crystal & case & functional & remark & ⁶⁷Zn NQCC (C_Q) [MHz] & electric field gradient asymmetry parameter \\
\hline
amorphous gallium zinc oxide with an atomic Ga:Zn ratio of 1:2 & Zn atom (with a share of the trapped electrons; neighbours O at 1.99, 2.01 and 2.11 Å; nearest metal Zn at 2.53 Å; 1.3 Å from the defect) at an O vacancy (charge 0; the missing O was bonded to 1 Ga and 2 Zn; nearest metals Zn at 1.3 Å, Ga at 1.6 Å, Zn at 1.7 Å, Zn at 3.4 Å and Ga at 3.5 Å) & HSE06 on r2SCAN geometries & such values missed their lab check; a learned potential made the glass & -18.2 & 0.41 \\
amorphous 2:1:3 indium-gallium-zinc oxide & Zn atom (bonded to 4 O; to 5 O without the defect; 2.35 Å from the defect) at an O vacancy holding one H (charge -1; as H on metal; the missing O was bonded to 3 In and 1 Zn; nearest metals In at 2.0 Å, In at 2.1 Å, Zn at 2.4 Å, Zn at 3.2 Å and Zn at 3.2 Å) & r2SCAN & such values missed their lab check; a learned potential made the glass; it may ionize in a larger cell; metals trap two of the electrons, and in HSE06 such forms are almost never as stable as charge +1; includes a lasting rearrangement of the glass & 18.3 & 0.89 \\